{"formula": "the gas-phase reaction SiH3(hmds) → SiH3 + hmds", "case": "hmds: bis(trimethylsilyl)amido", "xc": "ωB97M(2)//PBE0-D3(BJ)", "remark": "not checked against measurements", "bond dissociation enthalpy, ΔH_298 [kJ mol⁻¹]": 455.3}
{"formula": "the gas-phase reaction AlMe2Et → AlMe2 + Et", "xc": "CCSD(T)//PBE0-D3(BJ)", "remark": "not checked against measurements", "bond dissociation enthalpy, ΔH_298 [kJ mol⁻¹]": 321.8}
{"formula": "gas-phase reaction AlMeCl2 → AlCl2 + Me", "xc": "CCSD(T)//PBE0-D3(BJ)", "remark": "not checked against measurements", "bond dissociation enthalpy, ΔH_298 [kJ mol⁻¹]": 348.4}
{"formula": "gas-phase reaction GaH3(NH2Me) → GaH3 + MeNH2", "xc": "CCSD(T)//PBE0-D3(BJ)", "bond dissociation enthalpy, ΔH_298 [kJ mol⁻¹]": 100.3}
{"formula": "the gas-phase reaction AlMeF2 → AlMeF + F", "xc": "r2SCAN-D4//PBE0-D3(BJ)", "remark": "not checked against measurements", "bond dissociation enthalpy, ΔH_298 [kJ mol⁻¹]": 646.7}
{"formula": "the gas-phase reaction IrCl3 → IrCl2 + Cl", "xc": "ωB97M(2)//PBE0-D3(BJ)", "remark": "not checked against measurements; spin-orbit coupling is treated only roughly", "bond dissociation enthalpy, ΔH_298 [kJ mol⁻¹]": 246.0}
{"formula": "gas-phase reaction ZnH(SH) → ZnH + SH", "xc": "r2SCAN-D4//PBE0-D3(BJ)", "remark": "not checked against measurements", "bond dissociation enthalpy, ΔH_298 [kJ mol⁻¹]": 355.1}
{"formula": "gas-phase reaction SiH3Ph → SiH3 + Ph", "xc": "ωB97M-V//PBE0-D3(BJ)", "remark": "not checked against measurements", "bond dissociation enthalpy, ΔH_298 [kJ mol⁻¹]": 413.2, "reaction Gibbs energy, ΔrG, at T = 298 K and p = 1 bar [kJ mol⁻¹]": 363, "reaction Gibbs energy, ΔrG, at T = 500 K and p = 1 bar [kJ mol⁻¹]": 327, "reaction Gibbs energy, ΔrG, at T = 700 K and p = 1 bar [kJ mol⁻¹]": 293}